Computed values

GW (G0W0 from PBE) predicts that cubic C (Fd-3m) ((001) plane strained biaxially by -1.6%) has a calculated direct band gap of 7.260 eV. Experiment gives unstrained C (diamond, Fd-3m) a smallest direct gap of 7.12 eV (single crystal, 133 K, reflectance).